First-principles data

MnCl (Pm-3m), share: 10 | HSE06 with 10% exact exchange | band gap by HSE06 with 10% exact exchange 0.00 eV